Calculated properties

At the HSE06 on r2SCAN+rVV10 geometries level, polar orthorhombic (Pca21) Hf0.5Zr0.5O2 with Ca on 3.12% of the cation sites and compensating vacancies on 1.56% of the O sites (clamped to the polar phase's (111) plane at +2% biaxial strain, in its own lowest orientation, one quasi-random Zr16Hf15CaO63 cell) (remark: not checked against measurements) shows an energy difference from the polar Pca2_1 film, E − E<sub>film</sub>(Pca2_1) of 0.0 meV per formula unit. At the rev-vdW-DF2 level, a bilayer of α-In2Se3-type In2S3 (fourfold side up) on α-In2Se3-type In2S3 (fourfold side down) in AbBcA BcAaB stacking (site order: bottom to top, uppercase = anion) (remark: not checked against measurements; sensitive to the choice of valence shells) shows a perpendicular distance between facing atomic planes of neighbouring layers of 2.854 Å. At the HSE06//r2SCAN+rVV10 level, initially bare Ge(100), with buckled dimers (p(2×2)), after adsorbing 3.1 Cl per nm² (1.28 nm² cell) (remark: r2SCAN+rVV10 missed its lab check on level shifts) shows a ΔV<sub>vac</sub> relative to the unmodified surface, referenced to the bulk-like potential in the slab interior of 0.96 eV. At the RPBE//rev-vdW-DF2 level, SiHF<sub>3</sub>(ads) on CoSi(100) with Co/Si termination (remark: the same calculation in rev-vdW-DF2 missed its lab check on binding energies) shows a harmonic Gibbs free energy of adsorption at 10 Pa and 200 °C of 0.59 eV, a harmonic Gibbs free energy of adsorption at 10 Pa and 300 °C of 0.83 eV and a harmonic Gibbs free energy of adsorption at 10 Pa and 400 °C of 1.07 eV. At the rev-vdW-DF2 level, the reaction cyclo[CH2CHCHCHCHCH]* → C6H6* + H* on Al-terminated γ-TiAl(110) (remark: not checked against measurements) shows a Δ<sub>r</sub>E for separately adsorbed species of -0.85 eV. According to r2SCAN on HSE06 geometries, an interstitial Mn atom in Si (charge +2, spin 5/2, about Td symmetry, nucleus: Mn with 10 Si at 2.48 to 2.77 Å, part of the defect and with the most spin) has a Voronoi spin population of the atom of 3.866 electrons. At the DFT-PBEsol level, polar orthorhombic (Pca21) Hf0.5Zr0.5O2 with La on 12.5% of the cation sites, Ge on 6.25% of the cation sites and compensating vacancies on 3.12% of the O sites (stress-free, one quasi-random Hf13Zr13La4Ge2O62 cell, single domain, axis 1 the long one and 3 along the polarization as counted from fluorite) (remark: not checked against measurements) shows an elastic constant C<sub>11</sub> of 285 GPa, an elastic constant C<sub>22</sub> of 329 GPa, an elastic constant C<sub>33</sub> of 321 GPa, an elastic constant C<sub>23</sub> of 120 GPa, an elastic constant C<sub>13</sub> of 95 GPa and an elastic constant C<sub>12</sub> of 123 GPa. According to rev-vdW-DF2//r2SCAN+rVV10, the reaction MgH* + F* → Mg vacancy + MgHF(g) at a top Mg atom (originally bonded to 5 F) on MgF<sub>2</sub>(110) (1.58 nm^2 surface supercell) (remark: not checked against measurements; a state may be metastable) has a desorption energy of the etching product of 4.60 eV. According to r2SCAN+rVV10, a wurtzite Al<sub>0.67</sub>Sc<sub>0.33</sub>N(0001) film sandwiched between Al-terminated CoAl(001) electrodes under short-circuit conditions (8 cation planes thick, ordered alloy with zigzag chains of the rarer cation, CsCl-type CoAl strained to fit the film, abrupt single-domain model, planes counted from the interface that the polarization points away from) (remark: not checked against measurements) has a LDOS at E<sub>F</sub> (cation plane 7) of 0.012 per eV per cation and a LDOS at E<sub>F</sub> (cation plane 8) of 0.087 per eV per cation. According to DFT-r2SCAN, a Ga atom (bonded to 4 O; 3.15 Å from the defect) at interstitial H (charge -1; as H on metal; nearest metals In at 1.9 Å, In at 2.3 Å, In at 2.9 Å, Ga at 3.1 Å and Ga at 3.4 Å) in amorphous phase of In-Ga-Zn-O with 10:1:1 cation stoichiometry (remark: such values missed their lab check; a learned potential made the glass; usually not the lowest form at this charge) has a quadrupole interaction constant C_Q of the ⁷¹Ga nucleus of -15.0 MHz and a η<sub>Q</sub> of 0.70. According to RPBE//r2SCAN+rVV10, the reaction OH(surface) + HBr(g) → Br(surface) + H2O(g) on amorphous HfO<sub>2</sub> with 6.7 × 10¹⁴ OH cm⁻² originally, after conversion of 0.8 × 10¹⁴ cm⁻² of them to Br (1.20 nm^2 surface supercell) (remark: not checked against measurements; one patch of a glass that a learned potential made) has an integral reaction energy at this coverage, averaged from zero coverage of -0.66 eV. At the DFT-r2SCAN level, the 12 O atoms (those within 4 Å of the defect) at an O vacancy (charge 0; the missing O was bonded to 3 Ga; nearest metals Ga at 1.3 Å, Ga at 1.8 Å, Ga at 1.9 Å, Ga at 3.2 Å and Ga at 3.4 Å) in amorphous Ga2O3 (remark: not checked against measurements; a learned potential made the glass; includes a lasting rearrangement of the glass) shows a mean O 1s binding energy shift in the initial-state approximation, relative to the same atoms without the defect of 0.01 eV.